DFT-PBEsol predicts that substitutional Zn on the Cu site (Zn_Cu) in ScCu4In in F-43m, no. 216 (1 in 16) has an electronic density of states near the Fermi level (within about 0.4 eV) of 0.320 states/eV per atom. DFT-r2SCAN gives the (010) surface of SrZnSn2 in P21/m (13.5 Å film) a work function φ of 3.78 eV.